Calculated properties

| compound | system | functional | remark | longitudinal acoustic velocity along c (open circuit) [km s⁻¹] |
|---|---|---|---|---|
| Y-doped wurtzite AlN with Y on 16.7% of cation sites | (0001)-oriented film at 0% biaxial strain, single Al40Y8N48 special quasirandom structure | r²SCAN | not checked against measurements | 9.29 |